[r²SCAN+rVV10] wurtzite GaN with Lu on 33.3% of the cation sites, (0001) film at +1% biaxial strain, one quasi-random Ga32Lu16N48 cell, uniform polarization reversal through the layered hexagonal structure: volume per cation site (at the transition state) = 24.49 Å³, c/a ratio (at the transition state) = 1.450, calculated band gap (at the transition state) = 1.78 eV
[r²SCAN+rVV10] polar orthorhombic ZrO2 with Ti substituting for 12.5% of the cations, εxx = εyy = 0% referred to the polar phase's (001) plane, this phase's own lowest-energy orientation, one SQS realization, Zr28Ti4O64: volume per cation site = 33.36 Å³, mean in-plane stress (positive if tensile) = -0.2 GPa
[r²SCAN+rVV10] Gd-doped antipolar orthorhombic Pbca ZrO2 with 12.5% Gd on the cation sites and 3.12% charge-compensating O vacancies on the O sites, εxx = εyy = 0% referred to the polar phase's (001) plane, this phase's own lowest-energy orientation, one SQS realization, Zr28Gd4O62: volume per cation site = 34.78 Å³, mean in-plane stress (positive if tensile) = 1.1 GPa
[r²SCAN+rVV10] Ti,C-codoped wurtzite Al0.75Sc0.25N with 8.33% of the cation sites occupied by Ti and 8.33% of the anion sites by C, σ = 0, Al32Sc12Ti4C4N44 SQS (one configuration), lowest path found for P reversal of 48 f.u., no constraint on the path: volume per cation site (at the transition state) = 23.04 Å³, c/a ratio (at the transition state) = 1.501, calculated band gap (at the transition state) = 2.56 eV
[r²SCAN+rVV10] layered hexagonal (held flat) GaN with Mg on 8.33% of the cation sites and Zr on 8.33% of the cation sites, clamped to the wurtzite phase's (0001) plane at +2% biaxial strain, one quasi-random Ga40Mg4Zr4N48 cell: volume per cation site = 22.61 Å³, c/a ratio = 1.457, mean in-plane stress (positive if tensile) = -8.3 GPa
[r²SCAN+rVV10] polar Pca2₁ HfO2 containing Sc on 6.25% of cation sites together with compensating O-site vacancies on 1.56% of O sites, (111) layer under equibiaxial strain of 0%, one Hf30Sc2O63 special quasi-random cell, domain-wall-free switching through Pbcm with oxygen displaced across the cation layers: volume per cation site (at the transition state) = 32.63 Å³, calculated band gap (at the transition state) = 3.83 eV
[r²SCAN+rVV10] polar Pca2₁ Hf0.5Zr0.5O2 with cation-site Al and anion-site F fractions of 6.25% and 3.12% respectively, zero external stress, single Hf15Zr15Al2O62F2 SQS cell, concerted ferroelectric switching by O migration across the cation layers via Pbcm: volume per cation site (at the transition state) = 32.45 Å³, calculated band gap (at the transition state) = 4.65 eV
[r²SCAN+rVV10] wurtzite GaN with Be on 12.5% of the cation sites and Ti on 12.5% of the cation sites, stress-free, one quasi-random Ga36Be6Ti6N48 cell, lowest unconstrained path found for polarization reversal in 48 formula units: volume per cation site (at the transition state) = 22.41 Å³, c/a ratio (at the transition state) = 1.631, calculated band gap (at the transition state) = 1.91 eV
[r²SCAN+rVV10] layered hexagonal (held flat) ZnO with Ce on 2.08% of the cation sites and compensating vacancies on 2.08% of the cation sites, stress-free, one quasi-random Zn46CeO48 cell: volume per cation site = 22.43 Å³, c/a ratio = 1.307
[r²SCAN+rVV10] layered hexagonal (held flat) AlN with Mg on 25% of the cation sites and Hf on 25% of the cation sites, with the dopants filling whole columns along c, σ = 0, Al24Mg12Hf12N48 supercell: volume per cation site = 22.71 Å³, c/a ratio = 1.276
[r²SCAN+rVV10] tetragonal (P42/nmc) Hf0.5Zr0.5O2 with S on 1.56% of the anion sites, cell and ions relaxed to zero stress, single Hf16Zr16O63S SQS cell: volume per cation site = 34.00 Å³